{"compound": "Ge1 Si1 Zr2", "space_group": "P2_1/m", "system": "(010) surface plane, 7.7 Å slab", "method": "SevenNet-l3i5 (machine-learned potential)", "γ_surf [J/m²]": 1.5}
{"compound": "As1 Mn2 P1", "space_group": "Pmc2_1", "system": "(010) surface plane, 11.8 Å slab", "method": "PET-OMat-S (machine-learned potential)", "γ_surf [J/m²]": 1.8}
{"compound": "TiSnS2Se2", "system": "sheet", "method": "GGA-PBE", "cell parameter a [angstrom]": 3.590, "unit-cell parameter b [angstrom]": 6.515, "mean nearest-neighbour (NN) spacing [angstrom]": 2.518, "z_max − z_min of the atomic positions [angstrom]": 3.018, "average bond length from Se to its 3 closest atoms [angstrom]": 2.681}
{"compound": "C1 Hf1 N2 Ti2", "space_group": "P-3m1", "system": "(10-10) surface plane, 10.7 Å slab", "method": "optB88-vdW", "mean density of states in a window of roughly ±0.2 eV centred on E_F [states/eV per atom]": 0.378}
{"compound": "chalcopyrite CuGaSe2", "space_group": "I-42d", "system": "(110) surface, 9.8 Å film", "method": "r²SCAN", "ionization potential (IP) [eV]": 5.3}
{"compound": "Co1 Fe1 Ni2", "space_group": "P4/mmm", "method": "GGA-PBEsol", "mean density of states in a window of roughly ±0.4 eV centred on E_F [states/eV per atom]": 0.803, "spin polarisation in the vicinity of the Fermi level [%]": -53.90, "maximum local spin moment [μ_B]": 2.721, "alloy formation enthalpy from the Pm-3m parent compounds Ni3Fe and Co3Fe [meV per atom]": -8.354}
{"compound": "Hf2 O8 Sn1 Ti1", "space_group": "Cm", "method": "MACE-MPA-0 (machine-learned potential)", "volume [Å^3/atom]": 14}
{"compound": "Ge1 O4 Sn1", "space_group": "Cmmm", "method": "TPSS", "remark": "doubtful: it includes the strain energy of another functional's geometry", "ΔE_f [eV per atom]": -1.7}
{"compound": "Fe2 Mn1 Ni9", "space_group": "P-3m1", "method": "MEAM (force field)", "elastic stiffness coefficient c44 [GPa]": 73.51, "Poisson's ratio (Voigt–Reuss–Hill average)": 0.303, "longitudinal sound speed in the polycrystalline material [km/s]": 5.841, "isotropic aggregate V_S [km/s]": 3.106, "Debye characteristic temperature from elastic data [K]": 461.0}
{"compound": "Ge5 N8 Si1", "space_group": "Pm", "system": "N-site C (C_{N}) (site 2 of 8), site fraction 1/16", "method": "GGA-PBEsol", "cell parameter a [angstrom]": 8.036, "unit-cell parameter b [angstrom]": 3.047, "cell parameter along the c axis [angstrom]": 8.047, "average of the 3 shortest interatomic distances from the doping site [angstrom]": 1.891, "change in average atomic volume [%]": 1.199}
{"compound": "Ge1 N4 Si2", "space_group": "Cc", "system": "Ge-site Ga (Ga_{Ge}), site fraction 1/4", "method": "GGA-PBEsol", "substitution energy E_sub [eV]": 0.8}
{"compound": "Bi1 Sb1 Te3", "system": "neutral Bi antisite on the Te site (Bi_{Te}) (next to 1 Bi and 2 Sb) in a sheet, 20-atom simulation cell, with respect to the elemental phases", "method": "MACE-MPA-0+D3(BJ) (machine-learned potential)", "energy of formation [eV]": 0.6}